| compound | case | theory | remark | O-vacancy filling reaction energy vs. ½Cl2 (q_empty = 0, q_filled = +1, EF at CBM, favorable below zero) [eV] | O-vacancy filling reaction energy vs. ½Cl2 (q_empty = +2, q_filled = +1, EF at CBM, favorable below zero) [eV] |
|---|---|---|---|---|---|
| Cl_O in a-InGaZnO4 | O site originally coordinated by three In (2.06, 2.21, 2.24 Å) and one Zn (2.16 Å) | hybrid DFT (HSE06) | a learned potential made the glass; not checked against measurements; one site in one model; includes a lasting rearrangement of the glass | -1.28 | -2.31 |